- Sc5Pt6Al in Immm: DFT (r2SCAN) cell volume per atom 17.1 Å3/atom
- ordered Rb1.5K0.5MoO4 in P-3m1: DFT (r2SCAN) E_form -2.27 eV atom⁻¹
- Sc6Ir5Ag in Immm: DFT (r2SCAN) avg. Bader vol. (Sc) 9.8 Å^3, avg. Bader vol. (Ir) 25.0 Å^3, avg. Bader vol. (Ag) 20.6 Å^3
- Rb2WI2Cl4 in I4/mmm: r2SCAN+U+rVV10 shifted to the HSE06 gap calculated absorption threshold measured from the band-gap energy 1.88 eV, photon energy at which the direct absorption coefficient reaches 10 μm⁻¹ 3.35 eV, direct absorption coefficient at 589 nm 0.15 per μm, photovoltaic efficiency limit of a 0.5 μm film from direct optical transitions 3.7 %
- Cu4InGe in F-43m: DFT (r2SCAN) bulk modulus K 118 GPa
- NiNb2Te2O10 in P-1: r2SCAN+U elastic stiffness C44 56.5 GPa, elastic stiffness C55 46.0 GPa, elastic stiffness C66 61.4 GPa, elastic stiffness C14 10.6 GPa, elastic stiffness C15 -2.0 GPa, elastic stiffness C16 -12.6 GPa
- GeV4Se4S4 in F-43m: DFT (r2SCAN) Im ε_inter at ħω = 0.5 eV 2.9, Im ε_inter at ħω = 0.75 eV 12, Im ε_inter at ħω = 1 eV 9.3, Im ε_inter at ħω = 1.25 eV 9.3, Im ε_inter at ħω = 1.5 eV 10, Im ε_inter at ħω = 2 eV 4.4
- YNbRu2 in P4/mmm: DFT (r2SCAN) number of electrons in occupied 4d states per Y atom 2.1, occupied Y 4d band center relative to the Fermi level -2.53 eV, number of electrons in occupied 4d states per Nb atom 3.9, occupied Nb 4d band center relative to the Fermi level -3.41 eV, number of electrons in occupied 4d states per Ru atom 7.3, occupied Ru 4d band center relative to the Fermi level -2.77 eV
- Mg2NiO3 in C2/m: GW (G₀W₀@r2SCAN) calculated smallest direct band-gap energy E_g,dir 5.51 eV, calculated energy gap including spin-orbit interaction 5.45 eV, VBM quasiparticle weight Z 0.71, CBM quasiparticle weight Z 0.69
- LiSiB6 in Cmce: r2SCAN + SOC r2SCAN band gap with spin-orbit coupling 1.86 eV
- Rb2KUF6 in P2_1/c: r2SCAN+U number of electrons in occupied 4p states per Rb atom 6.0, occupied Rb 4p band centre relative to the VBM -12.85 eV, number of electrons in occupied 3p states per K atom 6.0, occupied K 3p band centre relative to the VBM -15.00 eV, number of electrons in occupied 6d states per U atom 0.9, occupied U 6d band centre relative to the VBM -7.04 eV
- Y2Ir3Si in R-3m: DFT (r2SCAN) number of electrons in occupied 4d states per Y atom 2.1, occupied Y 4d band center relative to the Fermi level -2.94 eV, number of electrons in occupied 5d states per Ir atom 8.0, occupied Ir 5d band center relative to the Fermi level -2.95 eV, number of electrons in occupied 3p states per Si atom 2.8, occupied Si 3p band center relative to the Fermi level -4.42 eV